{"formula": "TiIrRuAl₆", "sg": "P4mm", "xc": "WC", "remark": "doubtful: it includes the strain energy of another functional's geometry", "formation enthalpy [eV atom⁻¹]": -0.4}
{"formula": "In₂Al₂GaSb₄As", "sg": "Imm2", "xc": "DFT-LDA", "remark": "doubtful: it includes the strain energy of another functional's geometry", "formation enthalpy [eV atom⁻¹]": -0.1}
{"formula": "famatinite-type In₀.₇₅Ga₀.₂₅As", "sg": "I4̄2m", "xc": "HSE06 hybrid DFT", "remark": "doubtful: it includes the strain energy of another functional's geometry", "formation enthalpy [eV atom⁻¹]": -0.4}
{"formula": "TiPt₅", "sg": "Cmmm", "xc": "HSE06 hybrid DFT", "formation enthalpy [eV atom⁻¹]": -0.7}
{"formula": "Ag₂GeS₃", "sg": "Cmc2₁", "xc": "GGA-PBEsol", "formation enthalpy [eV atom⁻¹]": -0.2, "measured": "formation enthalpy -198 kJ/mol (298 K, EMF)"}
{"formula": "Tl2GeSeTe", "sg": "P21/m", "xc": "DFT-LDA", "remark": "doubtful: it includes the strain energy of another functional's geometry", "formation enthalpy [eV atom⁻¹]": -0.2}
{"formula": "Sn₂TeSe₂S₄", "sg": "C2", "xc": "HSE06+D3(BJ)", "formation enthalpy [eV atom⁻¹]": -0.4}
{"formula": "GeSeTe", "sg": "C2/m", "xc": "r2SCAN+rVV10+SOC", "remark": "doubtful: it includes the strain energy of another functional's geometry", "formation enthalpy [eV atom⁻¹]": -0.1}
{"formula": "BiNbO4", "sg": "Pbcn", "xc": "GGA-PBEsol", "formation enthalpy [eV atom⁻¹]": -2.2}
{"formula": "ordered In₀.₃₇₅Ga₀.₆₂₅As", "sg": "R3m", "xc": "PET-OMAD-S (machine-learned potential)", "formation enthalpy [eV atom⁻¹]": -0.2}
{"formula": "La₂AgP₂O", "sg": "C2/m", "xc": "optB88-vdW", "remark": "doubtful: it includes the strain energy of another functional's geometry", "formation enthalpy [eV atom⁻¹]": -1.8}
{"formula": "HfZrAl2", "sg": "Amm2", "xc": "DFT-LDA", "formation enthalpy [eV atom⁻¹]": -0.4}
{"formula": "Cu₃In₃SeS₅", "sg": "P31m", "xc": "HSE06 hybrid DFT", "formation enthalpy [eV atom⁻¹]": -0.5}
{"formula": "Y₂PtAg", "sg": "Fm3̄m", "xc": "r2SCAN meta-GGA", "formation enthalpy [eV atom⁻¹]": -0.8}
{"formula": "PbZn₄S₂Se₃", "sg": "R3m", "xc": "HSE06 hybrid DFT", "formation enthalpy [eV atom⁻¹]": -0.8}
{"formula": "Si₂Al₃", "sg": "R3̄m", "xc": "GGA-PBEsol", "formation enthalpy [eV atom⁻¹]": 0.1}